DFT results

AuTaF6 (gold tantalum fluoride) (space group P4_2/mcm) by mBEEF → volume 15.7 Å³ per atom
Ag4TiTe3S (space group Cm) by HSE06 hybrid DFT → density 5.890 g/cm³, mean distance to the nearest neighbour 2.548 Å, lattice constant a 8.940 Å, lattice constant b 9.113 Å, lattice constant c 7.559 Å, β of the conventional cell 125.0 °
CaHgBr2 (calcium mercury bromide) (space group R-3m) by MS-PBEl (remark: doubtful: it relaxed to a cell whose proportions differ from the given one's by over 8%) → energy of formation -1.59 eV per atom
ZrPtGe (zirconium platinum germanide) (space group F-43m) by GGA-PBEsol → lowest optical phonon at the zone centre (negative if imaginary) 177.8 cm⁻¹, mean electronic relative permittivity 17.23, long-wavelength refractive index (mean over directions) 4.151, birefringence (extraordinary less ordinary index) 0.000